Simulation summary

In-Zn-O in the amorphous phase (In:Zn at. ratio 5:1), O atom (neighbours In at 2.06 Å (which has 4 O), In at 2.13 Å (6 O), In at 2.13 Å (6 O), In at 2.46 Å (6 O)), no defects, quench #5, broadening = 1 eV, energy calibrated to expt. ZnO peak
functional: r2SCAN with a full core hole
remark: not checked against measurements; a learned potential made the glass
σ_peak (O K-edge absorption, 1st of 2 peaks): 0.87 Mb
σ_peak (O K-edge, 2nd of 2 peaks): 0.85 Mb

elementary step MoO2Cl2* + SiCl3* → MoO2Cl* + SiCl4* on Si-terminated Mo5Si3(110)
functional: RPBE//rev-vdW-DF2
remark: this method puts whole depositions too far uphill
reaction energy for separately adsorbed reactants and products: 0.02 eV

the aqueous cleavage of the Si-N bond of Si(NH2)2(OH)-NH2 (a cluster model of silicon nitride) by HF with HCl, 3 further explicit waters, etchant at 1 mol/L, its parts already together, associative path
functional: r2SCAN-D4/SMD//B3LYP-D4
remark: this method missed its lab check
ΔG(separated reactants → adduct IM3) at 25 °C: -100.6 kJ mol⁻¹
free energy of the fourth transition state (forming the Si–F bond) with respect to the isolated reactants at 25 °C: -76.3 kJ mol⁻¹
G_rel of the 4th intermediate (adduct, 25 °C, separated reactants as reference): -165.3 kJ mol⁻¹
Gibbs free energy of the fifth transition state (Si–N bond cleavage) relative to the separated reactants at 25 °C: -130.2 kJ mol⁻¹
ΔG of the product complex vs. separated reactants (25 °C): -173.6 kJ mol⁻¹

(110) BaTiO3/BaSnO3 perovskite SL, 2 and 2 cation planes in turn, stress-free, space group Pma2, pseudocubic axes a ≤ b
functional: PBEsol on r2SCAN+rVV10 geometries
remark: not checked against measurements
mean Z*aa(Ba): 2.76 e
mean Ba BEC along b: 2.76 e
site-averaged BEC of Ba along c: 2.82 e
mean Z*aa(Ti): 6.18 e
mean Ti BEC along b: 6.18 e
site-averaged BEC of Ti along c: 5.32 e

bixbyite yttrium oxide, nearest-neighbor Si_Y–Hf_Y pair, lowest formation energy configuration for each q
functional: DD-r2SCAN
remark: the pair may not be bound; its two charges lie on unlike sites or axes; not checked against measurements
charge-state transition level (0/+2) referenced to the VBM: 5.16 eV
pressure coefficient of the energy separation from the VBM up to the (+2/0) level: 30 meV/GPa
pressure coefficient of the depth of the (+2/0) charge transition level below the conduction band edge: -1 meV/GPa

surface reaction HI(a) → H(a) + I(a) over Al-terminated Al3Ti(110) precovered by I at 6.4 per nm², surface cell area 1.4 nm²
functional: r2SCAN+rVV10//rev-vdW-DF2
remark: the same calculation in rev-vdW-DF2 missed its lab check on clean surfaces' barriers; the layer has a lower arrangement that the search missed
activation energy from the adsorbed reactant: 0.72 eV
TS energy vs. gas-phase reactant: 0.42 eV
transition-state energy relative to that on the clean surface, both referenced to the gas phase: 0.71 eV

gaseous GeH2(PH3), name: dihydrido(phosphine)germanium
functional: G0W0@ωB97X-D3(BJ)//ωB97X-D3(BJ)
binding energy of occupied level 1 counted down from the HOMO, degenerate levels counted once: 8.3 eV
binding energy of occupied level 2 counted down from the HOMO, degenerate levels counted once: 10.8 eV
binding energy of occupied level 3 counted down from the HOMO, degenerate levels counted once: 11.3 eV
binding energy of occupied level 4 counted down from the HOMO, degenerate levels counted once: 15.0 eV
binding energy of occupied level 5 counted down from the HOMO, degenerate levels counted once: 16.8 eV

AlHI2* → AlHI* + I* on Al/Cu-terminated θ-CuAl2(101)
functional: rev-vdW-DF2
breaking Al-I bond distance at the TS: 3.08 Å
transition-state imaginary-mode wavenumber with immobile slab atoms, sign dropped: 23 1/cm
net atomic Bader charges summed over the adsorbate in the transition state: -0.22 e
change in forward activation energy on including zero-point energy: -0.01 eV

LaF3 (0001), ligand transfer F* + SiF2Cl2 → Cl* + SiF3Cl, which hands Cl to a top La atom (originally bonded to 9 F), 1.33 nm² surface cell
functional: HSE06-D3(BJ)//r2SCAN+rVV10
remark: r2SCAN+rVV10 missed its lab check on barriers; a higher saddle may lie on the way; other bonds change too; the saddle covers only a later part of the step
energy of the transition state relative to the isolated reactants: -0.53 eV

AlOs (Pm-3m, cubic), free-standing [111] nanowire (d = 0.45 nm), modeled as a periodic Al3Os3 cell of 6 atoms
functional: PBEsol + non-self-consistent spin-orbit coupling on rescaled r2SCAN geometries
N(EF): 0.806 states/(eV atom)

ferroelectric orthorhombic hafnium oxide, nearest-neighbor C_O–C_O pair, charge +1, spin 1/2, on the O site with 4 Hf at a mean 2.18 Å and the O site with 4 Hf at a mean 2.18 Å, about C1 symmetry, nucleus: Hf with 5 O at 2.03 to 2.22 Å and 2 C at 2.23 to 2.26 Å, 2.23 Å from the atom with the most spin
functional: r2SCAN on HSE06 geometries
remark: hardly checked against measurements for such a metal; the electron may be partly the host's own; the orbital term is left out, and may be large; the isotropic part lacks core polarization
isotropic component of the ¹⁷⁷Hf hyperfine tensor: -25.5 MHz
dipolar ¹⁷⁷Hf hyperfine coupling constant T (A∥ = a_iso + 2T): 8.92 MHz

α-Al2O3(0001) bearing 15.3 bridging OH per nm² (hydroxylated), reaction O-H* + BEt3 → O-BEt2* + C2H6 (first ligand exchange), 1.37 nm² supercell
functional: r2SCAN+rVV10
remark: other bonds change too; charges from the smooth valence density
Bader atomic charge on the reacting H centre at the saddle point: 0.55 e
Bader atomic charge on the reacting B centre at the saddle point: 1.97 e
Bader atomic charge on the reacting C centre at the saddle point: -0.46 e

low quartz (silica), nearest-neighbor Na_i–B_Si pair, charge +1, spin 1/2, about C1 symmetry, nucleus: O with 1 B at 1.36 Å and 1 Si at 1.61 Å, 2.8 Å from the atom with the most spin
functional: HSE06 hybrid DFT
remark: not fully relaxed
smallest-magnitude principal value of the ¹⁷O hyperfine tensor: 0.69 MHz
¹⁷O principal hyperfine coupling constant (middle by magnitude): 0.71 MHz
principal component of A(¹⁷O) with the largest absolute value: -9.46 MHz
core spin-polarisation contribution to A_iso(¹⁷O): 2.50 MHz

amorphous multicomponent oxide with In, Ga and Zn cations in a mole ratio of 1:1:4, O atom (neighbours Ga at 1.85 Å (which has 4 O), Zn at 1.97 Å (3 O), In at 2.10 Å (5 O); 2.73 Å from the defect) at an O vacancy holding one H (charge +1; as H on metal; the missing O was bonded to 1 In and 2 Zn; nearest metals Zn at 1.7 Å, Zn at 1.7 Å, Zn at 2.8 Å, In at 3.0 Å and In at 3.3 Å)
functional: HSE06 on r2SCAN geometries
remark: such values missed their lab check; a learned potential made the glass; includes a lasting rearrangement of the glass
¹⁷O C_Q: 4.45 MHz
asymmetry parameter of the nuclear quadrupole interaction: 0.83

hydroxylated m-ZrO2(-111) with 4.5 bridging OH/nm², gain peak (mostly the O-H stretch of OH bonded to two Zr) in the infrared difference spectrum (after less before, reacting groups only, field normal to the surface, 20 cm-1 line width) of the step O-H* + HfCl4 → O-HfCl3* + HCl, cell area 1.3 nm²
functional: r2SCAN+rVV10
remark: such values missed their lab check in r2SCAN+rVV10; the product may have lower forms
harmonic normal-mode frequency: 3711 1/cm

zinc oxide (P6_3mc, hexagonal), Na_Zn at an a-type edge threading dislocation, Burgers vector 1/3⟨11-20⟩, line along [0001], glide plane (1-100), core structure: 8 ring, one defect per 10.4 Å of line
functional: r2SCAN meta-GGA
dNN(Na), bulk, q = -1: 2.19 Å
Löwdin atomic charge on Na in the bulk (q = -1): 0.68 e